Computed values

We ran r2SCAN+rVV10 on orthorhombic CoMn3Sb5 (C2221) and found that its magnetization M is 1.3 μB per atom.
We ran r2SCAN+rVV10 on rhombohedral Si2Bi2Se (R-3m) and found that its calculated VBM–CBM gap is 0.0 eV.
We ran DFT-r2SCAN on rhombohedral CdTi3C2 (R-3m) and found that its ρ is 5.81 g/cm^3, its E_hull (compound itself excluded from the hull) is 39 meV/atom, its energy of cohesion is 5.81 eV atom⁻¹ and its DOS at E_F is 0.39 per eV per atom.
When trigonal Fe18C5 (P312) is calculated with r2SCAN with spin-orbit coupling, self-consistent, the magnetic anisotropy energy density K calculated self-consistently with r²SCAN is 1.64 MJ/m³ and the MAE per magnetic atom (r2SCAN, self-consistent) is 0.137 meV.
When trigonal CaLi4SeI4 (P3m1) is calculated with AFQMC on cohesion (with the RPA's size correction), the E_coh (AFQMC) is 3.22 eV atom⁻¹ and the fraction of the cohesive energy due to electron correlation is 28 %.
When Na2CN2 (C2/m) is calculated with DFT-r2SCAN, the heat of formation is -0.6 eV atom⁻¹.
When triclinic Bi2Ta2O (P1) is calculated with r2SCAN+rVV10, the ρ is 11.59 g/cm^3, the E_hull (compound itself excluded from the hull) is 108 meV/atom, the energy of cohesion is 5.71 eV atom⁻¹ and the DOS at E_F is 0.31 per eV per atom.
When Te2S6 (P21/c) is calculated with r2SCAN+rVV10, the atomic volume is 28 Å^3/atom.
We ran DFT-r2SCAN on the (101) surface of GaTi4SbO12 (P2/m) and found that its surface formation energy is 0.7 J m-2.
When tetragonal Mn9C2N4 (P42/mnm) is calculated with r2SCAN+rVV10, the degree of spin polarisation of a current flowing in the best direction is 18 %.
When triclinic W2NiO7 (P-1) is calculated with r2SCAN+U+rVV10, the maximum atomic magnetic moment μ_max is 1.70 μB, the magnetization is 0.00 T and the min(E_non-FM) − E_FM is -4 meV per magnetic atom.
We ran DFT-r2SCAN on Cr6PdGa4 (Cmc21) and found that its elastic shear modulus is 65 GPa and its Young's modulus is 159 GPa.
When hexagonal GaNi6Co (P-6m2) is calculated with DFT-r2SCAN, the heat of formation is -0.1 eV atom⁻¹.
We ran DFT-r2SCAN on Zr4TaNbN6 (Pm) and found that its ρ is 8.67 g/cm^3, its energy of cohesion is 7.19 eV atom⁻¹ and its DOS at E_F is 0.066 per eV per atom.
We ran DFT-r2SCAN on orthorhombic Ti2BC (Cmcm) and found that its heat of formation is -1.0 eV atom⁻¹.
When monoclinic ferric oxide (C2/c) is calculated with r2SCAN linear response, the Curie-Weiss temperature from linear response is -1382 K, the linear-response mean-field estimate of the Curie point is 1297 K and the linear-response spin-wave stiffness constant is 944 meV Å². Experimentally, Fe2O3 (α, R-3c) has a Curie-Weiss temperature of -2940 K (from susceptibility well above the Néel temperature).